DFT results

- CuCo3 (space group No. 65): PBE formation energy 0.12 eV per atom
- AgIn3 (space group No. 123): PBE formation energy 0.01 eV per atom